Calculated properties

r²SCAN+rVV10 run on AuLa6Se5 [C2/m, #12] finished: elastic constant (C11) = 114 GPa, elastic constant (C12) = 41.8 GPa, elastic constant (C13) = 58.0 GPa, elastic constant (C22) = 115 GPa, elastic constant (C23) = 57.8 GPa, elastic constant (C33) = 98.8 GPa
r2SCAN meta-GGA run on NaAu(IO3)4 [P1] finished: elastic constant (C45) = 1.5 GPa, elastic constant (C46) = 1.8 GPa, elastic constant (C56) = -1.1 GPa
r2SCAN meta-GGA run on Ti3NiRh2Ga3 [P-62m] finished: elastic constant (C11) = 297 GPa, elastic constant (C12) = 137 GPa, elastic constant (C13) = 116 GPa, elastic constant (C33) = 245 GPa, elastic constant (C44) = 89.6 GPa
r²SCAN+U+rVV10 run on Pd2CoO6 [P-31m, #162] finished: elastic constant (C11) = 351 GPa, elastic constant (C12) = 90.1 GPa, elastic constant (C13) = 28.4 GPa, elastic constant (C33) = 47.9 GPa, elastic constant (C44) = 17.3 GPa, elastic constant (C15) = 12.1 GPa
r²SCAN+rVV10 run on VZr2Te4 [C2/m, #12] finished: elastic constant (C11) = 117 GPa, elastic constant (C12) = 29.0 GPa, elastic constant (C13) = 29.4 GPa, elastic constant (C22) = 102 GPa, elastic constant (C23) = 40.0 GPa, elastic constant (C33) = 102 GPa
r²SCAN+U run on CoTi3Sn2P6O24 [P1, #1] finished: elastic constant (C44) = 45.1 GPa, elastic constant (C55) = 45.7 GPa, elastic constant (C66) = 47.8 GPa, elastic constant (C14) = 4.1 GPa, elastic constant (C15) = 2.9 GPa, elastic constant (C16) = 0.2 GPa
r²SCAN+rVV10 run on BaAsS2 [P2_1/c, #14] finished: elastic constant (C11) = 74.1 GPa, elastic constant (C12) = 28.7 GPa, elastic constant (C13) = 24.7 GPa, elastic constant (C22) = 49.9 GPa, elastic constant (C23) = 21.2 GPa, elastic constant (C33) = 43.6 GPa
r²SCAN+rVV10 run on La5Si2P2 [Cmce, #64] finished: elastic constant (C11) = 124 GPa, elastic constant (C12) = 38.2 GPa, elastic constant (C13) = 43.6 GPa, elastic constant (C22) = 129 GPa, elastic constant (C23) = 42.5 GPa, elastic constant (C33) = 123 GPa
r2SCAN meta-GGA run on PtIr2Rh9 [P4/mmm, #123] finished: elastic constant (C11) = 468 GPa, elastic constant (C12) = 213 GPa, elastic constant (C13) = 212 GPa, elastic constant (C33) = 466 GPa, elastic constant (C44) = 195 GPa, elastic constant (C66) = 201 GPa
r²SCAN+rVV10 run on SnGaBa2As [P2_1/m, #11] finished: elastic constant (C46) = -3.6 GPa
r²SCAN+rVV10 run on C8H9NO2S [P-1, #2] finished: elastic constant (C11) = 37.0 GPa, elastic constant (C12) = 15.2 GPa, elastic constant (C13) = 15.5 GPa, elastic constant (C22) = 25.4 GPa, elastic constant (C23) = 16.5 GPa, elastic constant (C33) = 28.0 GPa
r2SCAN meta-GGA run on Sc4N2S3 [C2/m, #12] finished: elastic constant (C11) = 174 GPa, elastic constant (C12) = 65.6 GPa, elastic constant (C13) = 56.7 GPa, elastic constant (C22) = 206 GPa, elastic constant (C23) = 54.6 GPa, elastic constant (C33) = 171 GPa
r2SCAN meta-GGA run on AuPd2Fe [P4/mmm, #123] finished: elastic constant (C11) = 234 GPa, elastic constant (C12) = 129 GPa, elastic constant (C13) = 156 GPa, elastic constant (C33) = 241 GPa, elastic constant (C44) = 95.9 GPa, elastic constant (C66) = 73.4 GPa
r²SCAN+rVV10 run on LaYBiTe [R3m] finished: elastic constant (C11) = 102 GPa, elastic constant (C12) = 30.9 GPa, elastic constant (C13) = 47.3 GPa, elastic constant (C33) = 84.6 GPa, elastic constant (C44) = 51.5 GPa, elastic constant (C14) = 22.9 GPa
r²SCAN+U run on MnLiCs2O4 [Cmc2_1, #36] finished: elastic constant (C11) = 82.7 GPa, elastic constant (C12) = 18.2 GPa, elastic constant (C13) = 16.2 GPa, elastic constant (C22) = 46.6 GPa, elastic constant (C23) = 20.6 GPa, elastic constant (C33) = 65.0 GPa
r2SCAN meta-GGA run on MnTbSi [Pnma, #62] finished: elastic constant (C11) = 172 GPa, elastic constant (C12) = 48.7 GPa, elastic constant (C13) = 49.0 GPa, elastic constant (C22) = 169 GPa, elastic constant (C23) = 62.8 GPa, elastic constant (C33) = 111 GPa
r2SCAN meta-GGA run on Ga4IrRhLa2 [Amm2, #38] (remark: elastically unstable) finished: elastic constant (C44) = -1.0 GPa, elastic constant (C55) = 38.1 GPa, elastic constant (C66) = 67.3 GPa
r²SCAN+U+rVV10 run on CoTl3Cl5 [I4/mcm, #140] finished: elastic constant (C11) = 34.7 GPa, elastic constant (C12) = 14.9 GPa, elastic constant (C13) = 21.6 GPa, elastic constant (C33) = 34.9 GPa, elastic constant (C44) = 15.9 GPa, elastic constant (C66) = 10.6 GPa
r2SCAN meta-GGA run on CrYSe3 [Pnma, #62] finished: elastic constant (C11) = 74.7 GPa, elastic constant (C12) = 42.4 GPa, elastic constant (C13) = 51.2 GPa, elastic constant (C22) = 150 GPa, elastic constant (C23) = 40.2 GPa, elastic constant (C33) = 151 GPa
r2SCAN meta-GGA run on Ag2MgSb [P4/mmm, #123] finished: elastic constant (C11) = 119 GPa, elastic constant (C12) = 55.7 GPa, elastic constant (C13) = 51.8 GPa, elastic constant (C33) = 107 GPa, elastic constant (C44) = 15.1 GPa, elastic constant (C66) = 27.0 GPa
r²SCAN+U run on MnAg2F8 [C2/m, #12] finished: elastic constant (C46) = 3.4 GPa
r²SCAN+U run on MoAgF6 [P-1, #2] finished: elastic constant (C45) = 1.5 GPa, elastic constant (C46) = 2.6 GPa, elastic constant (C56) = -3.6 GPa
r²SCAN+rVV10 run on PtSbTe [Pmn2_1, #31] finished: elastic constant (C11) = 164 GPa, elastic constant (C12) = 80.3 GPa, elastic constant (C13) = 68.3 GPa, elastic constant (C22) = 140 GPa, elastic constant (C23) = 87.6 GPa, elastic constant (C33) = 170 GPa
r2SCAN meta-GGA run on Ir2NiYB2 [Cmmm, #65] finished: elastic constant (C44) = 128 GPa, elastic constant (C55) = 135 GPa, elastic constant (C66) = 155 GPa
r2SCAN meta-GGA run on CrMo2Nb [F-43m, #216] finished: elastic constant (C11) = 408 GPa, elastic constant (C12) = 123 GPa, elastic constant (C44) = 66.9 GPa
r2SCAN meta-GGA run on pyrite-type RhS2 finished: elastic constant (C11) = 191 GPa, elastic constant (C12) = 106 GPa, elastic constant (C44) = 51.4 GPa
r²SCAN+U run on FeBiCaO5 [P2_1/c, #14] finished: elastic constant (C11) = 132 GPa, elastic constant (C12) = 45.3 GPa, elastic constant (C13) = 49.7 GPa, elastic constant (C22) = 180 GPa, elastic constant (C23) = 78.7 GPa, elastic constant (C33) = 135 GPa
r2SCAN meta-GGA run on Ti4Ta2Mo [P-1] finished: elastic constant (C11) = 226 GPa, elastic constant (C12) = 109 GPa, elastic constant (C13) = 97.0 GPa, elastic constant (C22) = 215 GPa, elastic constant (C23) = 126 GPa, elastic constant (C33) = 225 GPa
r²SCAN+U run on TaNiO4 [I4_1md, #109] finished: elastic constant (C11) = 372 GPa, elastic constant (C12) = 33.3 GPa, elastic constant (C13) = 136 GPa, elastic constant (C33) = 378 GPa, elastic constant (C44) = 100 GPa, elastic constant (C66) = 37.3 GPa
r2SCAN meta-GGA run on Sr2Mg3In [R-3m] finished: elastic constant (C11) = 60.3 GPa, elastic constant (C12) = 17.3 GPa, elastic constant (C13) = 14.9 GPa, elastic constant (C33) = 61.8 GPa, elastic constant (C44) = 20.4 GPa, elastic constant (C14) = 4.3 GPa
r2SCAN meta-GGA run on SnRh6Hf [P4/mmm, #123] finished: elastic constant (C11) = 326 GPa, elastic constant (C12) = 183 GPa, elastic constant (C13) = 185 GPa, elastic constant (C33) = 318 GPa, elastic constant (C44) = 144 GPa, elastic constant (C66) = 142 GPa
r2SCAN meta-GGA run on Hf3AlC [Cmcm] finished: elastic constant (C11) = 299 GPa, elastic constant (C12) = 94.0 GPa, elastic constant (C13) = 83.7 GPa, elastic constant (C22) = 237 GPa, elastic constant (C23) = 80.6 GPa, elastic constant (C33) = 311 GPa